| Formula | Symmetry | Case | Theory | Remark | Surface energy [J/m²] |
|---|---|---|---|---|---|
| triclinic Hg8Cd7PdO16(12-2) surface | P-1 | - | r²SCAN | - | 0.35 |
| triclinic KTiO2(OH)·H2O(210) surface | P1 | - | r²SCAN | - | 0.26 |
| cubic W3Al(100) surface | Pm-3n | - | r²SCAN | - | 3.22 |
| tetragonal HfAl2Ge(110) surface | I4/mmm | - | r²SCAN | - | 1.29 |
| Mg3Ga2Te4O18 | R32 | (0001) surface | r²SCAN | may be polar | 1.09 |
| Hg4Ti6Ta4O25 | P2 | (100) surface | r2SCAN+U | - | 0.90 |
| Ni3Ga3Ge4 | Im-3m | (211) surface, no spin | r²SCAN | - | 0.77 |
| zeta′-Ag2Ga(10-10) surface | - | - | r²SCAN | - | 0.87 |
| cubic RhPt6Ge(111) surface | Fm-3m | - | r²SCAN | - | 1.56 |
| monoclinic CuMgZnTe3(104) surface | C2/m | - | r2SCAN+rVV10 | - | 0.28 |
| RhPO4 | Cmcm | (001) surface | r²SCAN | - | 1.43 |
| Mg5Zn2O7 | C2/m | (10-1) surface | r²SCAN | - | 1.27 |
| rhombohedral Zr2W3Re(10-11) surface | R-3m | - | LDA | - | 3.38 |
| orthorhombic HfVSi2(001) surface | Pbam | - | r²SCAN | - | 1.91 |
| monoclinic Pb2P2S6(110) surface | P21/c | - | r²SCAN | - | 0.15 |
| tetragonal Sc2TiAl6(105) surface | I41/amd | - | r²SCAN | - | 1.46 |